Computed values

Ga-Zn-O in the amorphous phase (Ga:Zn at. ratio 1:5), O atom (bonded to 1 Ga and 2 Zn; 2.71 Å from the defect) at an O vacancy with one H 2.3 Å away (charge -1; as H on metal; the missing O was bonded to 2 Ga and 1 Zn; the metals nearest to the vacant site are Ga at 1.6 Å, Ga at 1.8 Å, Zn at 2.5 Å, Zn at 2.9 Å and Zn at 3.3 Å) / r²SCAN (remark: such values missed their lab check; a learned potential made the glass; metals trap two of the electrons, and in HSE06 such forms are almost never as stable as charge +1) / oxygen-17 quadrupolar coupling C_Q: 5.47 MHz / quadrupolar asymmetry parameter ηQ: 0.48